Calculated properties

L12 TiZn3 (Pm-3m), (111) surface, 4.5 Å film | LDA (VWN) | density of states within about 0.2 eV of the Fermi level 0.757 states/eV per atom
Co (Fm-3m), (111) surface, 22.1 Å film | DFT (PBEsol) | computed band gap 0.00 eV [experiment: bulk Co (A1, Fm-3m): band gap = 0 eV (metallic, no gap)]